DFT results

## 4H-SiC in P63mc, Ti on Si's site next to interstitial F, 4H polytype, charge 0, spin 1/2, on the quasi-cubic site of Si, about Cs symmetry, nucleus: C with 4 Si at 1.88 to 1.90 Å, 5.05 Å from the atom with the most spin
r²SCAN on HSE06 geometries results
remark: this charge is never the stable one
local spin population from Voronoi analysis: 0.011 electrons